First-principles data

At the HSEsol level, a sheet of ordered W0.5Mo0.5S1.5Se0.5 (space group Pm, no. 6) (thickness of 3 layers) (remark: doubtful) shows a conduction band minimum below the vacuum level of 4.95 eV.
According to DFT-r2SCAN, the MnFe2Co (110) surface (space group P4mm, no. 99) (thickness t = 3.9 Å) has a work function φ of 4.47 eV.
According to DFT-r2SCAN, Ag2NiSn (space group P4/nmm, no. 129) has a DOS near E_F (about ±0.2 eV) of 0.416 states/eV per atom.
According to optB86b-vdW, a sheet of GeP (space group C2/m, no. 12) (thickness of 2 layers) has an ionization energy of 5.06 eV.
At the DFT-PBE level, the (11-20) surface of AuAgI2 (space group R3m) (9.1 Å film) (remark: doubtful: the cells may differ in a second way, such as a distortion that only some of them made, so their differences needn't come from the stated change) shows an ionization energy of 5.66 eV.
According to PBE+D3(BJ), BiSbSe2Te (space group P2/m, no. 10) has a hole effective mass (harmonic mean over directions) of 0.125 m0.
According to DFT-HSE06, Cs2FI (space group P4/mbm, no. 127) has a calculated minimum direct energy gap of 4.263 eV.
At the DFT-PBEsol level, an As dopant on a Si site (AsSi) (next to 4 Pd, 2 Pt and 2 Si) in PtPdSi2 (space group Pmc21, no. 26) (6.25% As-doped, at a (010) biaxial strain of +2.4% (ordered structure's axes)) shows an a of 3.616 angstrom, a b-axis lattice constant of 5.892 angstrom, a cell parameter along the c axis of 5.680 angstrom, an avg. dopant–NN distance (8 neighbors) of 2.680 angstrom and a volumetric strain based on volume per atom of 0.462 %.
According to DFT-PBEsol, the monoclinic KO3Cl (010) surface (thickness t = 11.2 Å) has an ionization energy of 6.79 eV.
According to DFT-PBE, HfWCN (space group P3m1, no. 156) has a DOS near E_F (about ±0.4 eV) of 0.384 states/eV per atom.
At the PW91 level, a Fe dopant on a Mo site (FeMo) in a sheet of MoS2 (25% Fe substitution) shows an ionization energy of 5.12 eV.
At the DFT-PBE level, the ordered Hf0.5Ti1.5N (010) surface (space group Amm2, no. 38) (thickness t = 10.4 Å) (remark: doubtful: it includes the strain energy of another functional's geometry) shows a surface energy of 2.24 J m⁻².